First-principles data

| crystal | space group | case | method | result |
|---|---|---|---|---|
| Ag5Cu3 | No. 123 | - | TM | average DOS within approximately ±0.2 eV of the Fermi level 0.283 states/eV per atom |
| HfTa3C4 | No. 221 | - | PBEsol | average DOS within approximately ±0.2 eV of the Fermi level 0.279 states/eV per atom |
| NbW | Pmm2 | - | r2SCAN | average DOS within approximately ±0.2 eV of the Fermi level 0.866 states/eV per atom |
| LaCuGa2Al | Imm2 | on the lattice of LaPtGa2Al | SCAN | average DOS within approximately ±0.2 eV of the Fermi level 0.269 states/eV per atom |
| Ni5Al3 | No. 65 | +2% (010) biaxial strain | r2SCAN | average DOS within approximately ±0.2 eV of the Fermi level 0.454 states/eV per atom; strain energy 6.777 meV per atom; average in-plane stress (tensile positive) 4.479 GPa |
| TiMnTe4 | No. 164 | [11-20], [0001] shear strain component = +0.75% | LDA | average DOS within approximately ±0.2 eV of the Fermi level 0.605 states/eV per atom; spin polarisation near the Fermi level -9.87 %; maximum spin magnetic moment on a single atom 3.228 μ_B; strain energy 0.071 meV per atom; σ_shear 0.146 GPa |
| TiMo2VSi4 | No. 25 | - | HSE06 | average DOS within approximately ±0.2 eV of the Fermi level 0.396 states/eV per atom |
| FeCd2Ag | No. 123 | +3% (001) biaxial strain | LDA | average DOS within approximately ±0.2 eV of the Fermi level 0.609 states/eV per atom; Fermi-surface average of vF 4.872 10⁵ m/s; spin polarisation near the Fermi level -44.96 %; maximum spin magnetic moment on a single atom 2.445 μ_B |